First-principles data

We ran CCSD(T)//ωB97X-D3(BJ) on the gas-phase dissociative ionization e⁻ + AsPhCl2 → AsPhCl⁺ + Cl + 2 e⁻ (remark: not checked against measurements) and found that its thermodynamic energy threshold E_thr at 0 K is 10.72 eV.
We ran B2GP-PLYP-D3(BJ)//ωB97X-D3(BJ) on the gas-phase dissociative electron attachment e⁻ + Ti(MeCp)H3 → Ti(MeCp)H2⁻ + H (remark: not checked against measurements) and found that its thermodynamic energy threshold E_thr at 0 K is 1.67 eV.
When the gas-phase dissociative ionization e⁻ + GaMe(OtBu) → GaMe⁺ + OtBu + 2 e⁻ is calculated with CCSD(T)//ωB97X-D3(BJ) (remark: not checked against measurements), the thermodynamic energy threshold E_thr at 0 K is 10.35 eV.
When the gas-phase dissociative electron attachment e⁻ + MoO2Cl2(OH2) → MoOCl2(OH2) + O⁻ is calculated with CCSD(T)//ωB97X-D3(BJ) (remark: not checked against measurements; some of this molecule's thresholds have a large triples correction), the thermodynamic energy threshold E_thr at 0 K is 4.41 eV.
When the gas-phase ion-pair formation e⁻ + Sn(NMe2)2 → Sn(NMe2)⁻ + NMe2⁺ (rearranged) + e⁻ is calculated with r²SCAN-D4//ωB97X-D3(BJ) (remark: not checked against measurements), the thermodynamic energy threshold E_thr at 0 K is 7.58 eV.
We ran CCSD(T)//ωB97X-D3(BJ) on the gas-phase dissociative ionization e⁻ + MoOCl(OiPr) → MoCl(OiPr) + O⁺ + 2 e⁻ (remark: not checked against measurements; some of this molecule's thresholds have a large triples correction) and found that its thermodynamic energy threshold E_thr at 0 K is 20.37 eV.
We ran PBE0-D3(BJ)//ωB97X-D3(BJ) on the gas-phase dissociative ionization e⁻ + TiPh(OMe)3 → TiPh(OMe)2 + OCH3⁺ (rearranged) + 2 e⁻ (remark: not checked against measurements) and found that its thermodynamic energy threshold E_thr at 0 K is 11.48 eV.
When the gas-phase dissociative ionization e⁻ + CrCp(CO)2(NO) → CrCp(CO)2 + NO⁺ + 2 e⁻ is calculated with B2GP-PLYP-D3(BJ)//ωB97X-D3(BJ) (remark: not checked against measurements; the double hybrid and the other functionals disagree; spin-contaminated), the thermodynamic energy threshold E_thr at 0 K is 13.91 eV.
We ran ωB97M-V//ωB97X-D3(BJ) on the gas-phase dissociative ionization e⁻ + Co(CO)(NO)(thf) → Co(CO)(thf) + NO⁺ + 2 e⁻ (thf: tetrahydrofuran) (remark: not checked against measurements; spin-contaminated) and found that its thermodynamic energy threshold E_thr at 0 K is 11.00 eV.
When the gas-phase dissociative ionization e⁻ + SbH(iPr)2 → SbH(iPr) + iPr⁺ + 2 e⁻ is calculated with r²SCAN-D4//ωB97X-D3(BJ) (remark: not checked against measurements), the thermodynamic energy threshold E_thr at 0 K is 9.34 eV.
We ran ωB97M-V//ωB97X-D3(BJ) on the gas-phase dissociative electron attachment e⁻ + BMe2Ph → BMePh⁻ + CH3 (remark: not checked against measurements; a ground state's spin is unsure) and found that its thermodynamic energy threshold E_thr at 0 K is 4.03 eV.
When the electron-induced heterolysis Y(OAc)3 → Y(OAc)2⁺ + OAc⁻ in the gas phase is calculated with r²SCAN-D4//ωB97X-D3(BJ) (remark: not checked against measurements), the thermodynamic energy threshold E_thr at 0 K is 8.07 eV.